Calculated properties

Crystal  System  Functional  Remark  Lower bound on the uptake rate on Cu(111) relative to that on SiO2 at 150 °C, as log10  Lower bound on the uptake rate on Cu(111) relative to that on SiO2 at 250 °C, as log10  Lower bound on the uptake rate on Cu(111) relative to that on SiO2 at 350 °C, as log10  Upper limit of log10 of the uptake rate on Cu(111) over that on SiO2 at 150 °C  Upper limit of log10 of the uptake rate on Cu(111) over that on SiO2 at 250 °C  Upper limit of log10 of the uptake rate on Cu(111) over that on SiO2 at 350 °C
clean (111) surface of copper in comparison with amorphous SiO2 bearing 4.1 OH per square nanometer  initial uptake of trichloro(cyclopentadienyl)hafnium after the inhibitor bis(dimethylamino)dimethylsilane (100 Pa; a full layer wherever it stays), precursor at 10 Pa  transition-state theory on optB88-vdW//r2SCAN+rVV10 (no better than guessing on published processes)  r2SCAN+rVV10 missed its lab check on sticking probabilities; first steps on ideal surfaces, not a film's selectivity; one patch of a glass that a learned potential made; the limits are for a further step that takes 1 s or no time; the slab has a lower form; this approach missed its lab check on selectivity; uptake on SiO2 may be too high  -0.1  -2.2  -3.6  8.7  8.1  7.2